Simulation summary

formula, space group, case, theory, remark, isotropic hyperfine coupling constant of ¹⁷⁷Hf [MHz], ¹⁷⁷Hf anisotropic hyperfine parameter b (A∥ = a + 2b) [MHz]
monoclinic HfO2, P21/c, "La on Hf's site next to W on Hf's site, charge -1, spin 1, about C1 symmetry, nucleus: Hf with 7 O at 2.04 to 2.24 Å, 3.38 Å from the atom with the most spin", r2SCAN on HSE06 geometries, hardly checked against measurements for such a metal; the isotropic part lacks core polarization, 8.45, 0.23